Simulation summary

According to DFT-r2SCAN, DyPaO₄ [R3̄m, no. 166] has a bulk modulus K of 205 GPa. According to DFT-r2SCAN, LuWO₄Cl [P1̄, no. 2] has an average volume per atom of 16.8 Å³/atom. At the DFT-r2SCAN level, CoRh₄Ge₂ [P4/mmm, no. 123] shows a bulk modulus K of 209 GPa. At the DFT-r2SCAN level, Na3MnO4 [Pmn21] shows a density ρ of 2.70 g/cc, an E_hull (compound itself excluded from the hull) of -51 meV/atom and a cohesive energy per atom of 4.08 eV atom⁻¹. According to DFT-r2SCAN, BaPbSe₂ [C2/c, no. 15] has a ΔE_f of -1.52 eV atom⁻¹. According to r2SCAN+rVV10, ordered TlBr₀.₂₅Cl₀.₇₅ [Im3̄m, no. 229] has an average volume per atom of 28.2 Å³/atom. According to the study of a defect (r2SCAN, against HSE06's band edges), Na on Sr's site in Sr2BiInO6 [P21/c] has a dopant formation energy at mid-gap of 2.41 eV. According to DFT-r2SCAN, Co₈Ni [I4/mmm, no. 139] has a modulus of rigidity of 103 GPa and a Young's modulus of 265 GPa. At the r2SCAN+rVV10 level, the (120) facet of Li₄CuGa₂SbS₈ [Pmn2₁, no. 31] shows a γ_surf of 0.46 J m⁻². According to DFT-r2SCAN, PdAg₂Te [Cmcm, no. 63] has a density ρ of 9.03 g/cc, an E_hull (compound itself excluded from the hull) of 91 meV/atom, a cohesive energy per atom of 3.13 eV atom⁻¹ and a DOS(E_F) of 0.11 per eV per atom. At the DFT-r2SCAN level, Y₃W₂SbO₁₂ [Pc, no. 7] shows a density ρ of 6.88 g/cc, an E_hull (compound itself excluded from the hull) of 31 meV/atom and a cohesive energy per atom of 6.52 eV atom⁻¹. According to DFT-r2SCAN, the (110) surface of HfRh [Pm-3m] has an electron work function of 4.02 eV.